Calculated properties

At the DFT (r2SCAN) level, the (010) face of AuSn2 (Pbca) (top layer Sn, then Au) shows a tensile surface stress averaged over directions of 0.7 N/m. According to DFT (r2SCAN), the (110) face of VOs (Pm-3m) (top layer VOs, then VOs) has a tensile surface stress averaged over directions of 5.2 N/m. According to DFT (r2SCAN), the (100) face of terbium dialuminide (Fd-3m) (top layer half a plane of Tb, then 2 Al) has a tensile surface stress averaged over directions of 1.1 N/m. According to DFT (r2SCAN), the (001) face of LaRuGe (P4/nmm) (top layer La, then Ge) has a tensile surface stress averaged over directions of 0.5 N/m. At the DFT (r2SCAN) level, the (110) face of fluorite-type platinum dialuminide (Fm-3m) (top layer PtAl2, then PtAl2) shows a tensile surface stress averaged over directions of 0.2 N/m. At the DFT (r2SCAN) level, the (20-1) face of Sr2Sb2O2S3 (C2/m) (top layer S, then Sb) shows a tensile surface stress averaged over directions of 0.1 N/m. According to DFT (r2SCAN), the (100) face of tetragonal germanium phosphide (I4mm) (top layer GeP, then GeP) has a tensile surface stress averaged over directions of -3.1 N/m. According to r2SCAN+rVV10, the (001) face of suredaite (PbSnS3) (top layer S, then Pb) has a tensile surface stress averaged over directions of 0.0 N/m. According to r2SCAN+rVV10, the (10-10) face of La2PdSb2 (P63mc) (top layer La (out of La2Sb), then half a plane of Pd2Sb2, LaSb (out of La2Sb) and La2Sb) has a tensile surface stress averaged over directions of -0.1 N/m. According to DFT (r2SCAN), the (111) face of Ba2BiInO6 (Fm-3m) (top layer half a plane of Bi, then BaO3) has a tensile surface stress averaged over directions of 0.7 N/m. At the DFT (r2SCAN) level, the (130) face of Ti3WIr2 (Cmmm) (top layer half a plane of Ti, then WIr2) shows a tensile surface stress averaged over directions of 2.8 N/m. According to DFT (r2SCAN), the (110) face of Sc3Si (P42/n) (top layer Sc, then Sc and Si) has a tensile surface stress averaged over directions of 0.8 N/m. According to DFT (r2SCAN), the (116) face of Sr2Pd3P3 (Immm) (top layer 2 P, then Pd) has a tensile surface stress averaged over directions of 0.6 N/m. According to r2SCAN+rVV10, the (31-2) face of ordered GeTe0.8Se0.2 (C2/m) (top layer Ge5Te4Se, then Ge5Te4Se) has a tensile surface stress averaged over directions of -1.0 N/m. According to DFT (r2SCAN), the (100) surface of CaAl4O7 (C2/c) (ending in O over Al) has a tensile surface stress averaged over directions of -2.7 N/m. According to r2SCAN+rVV10, the (010) face of osmium tetrabromide (Pbca) (top layer Br, then Br and Os) has a tensile surface stress averaged over directions of 0.0 N/m.